Calculated properties

crystal, case, theory, remark, "core-level Ru 3d5/2 binding energy (from the Fermi level, calibrated to one measured line) [eV]", core-level Ru 3d5/2 binding-energy shift (relative to the substrate's own line) [eV]
Ru(0001) slab with an ordered (2×2) overlayer of O adatoms in threefold hcp positions (¼ monolayer), "surface Ru atom (bonded to 9 Ru, and to O of the adsorbate; 1.2 Å below the adsorbate-free surface's top heavy atom) beside intact adsorbed O2, adsorbate coverage of 0.99 per nm²", RPBE ΔSCF on r2SCAN+rVV10 geometries, "at best metastable, as a reacted form is lower", 279.81, -0.18